First-principles data

| compound | space group | system | functional | Ir isomer shift relative to Ir metal [mm/s] |
|---|---|---|---|---|
| Ba3IrZn | P21/m | 193Ir Mössbauer spectrum | r2SCAN+rVV10 | 2.38 |
| Ta2IrPd | P4/mmm | 193Ir Mössbauer spectrum | r²SCAN | 1.02 |
| Ga6Ir4Ca | I-42m | Mössbauer hyperfine parameters of 193Ir | r²SCAN | 0.16 |
| Pt4Ir | I4/m | Mössbauer hyperfine parameters of 193Ir | r²SCAN | -0.70 |
| Mg4RhIrSn2 | P-6m2 | 193Ir Mössbauer spectrum | r²SCAN | 0.01 |
| IrLa3NSe | P21/m | Mössbauer hyperfine parameters of 193Ir | r2SCAN+rVV10 | 3.66 |
| IrNiSrBa | R3m | Mössbauer hyperfine parameters of 193Ir | r2SCAN+rVV10 | 2.17 |
| Ir2ZrCa | P4/mmm | Mössbauer hyperfine parameters of 193Ir | r²SCAN | 1.27 |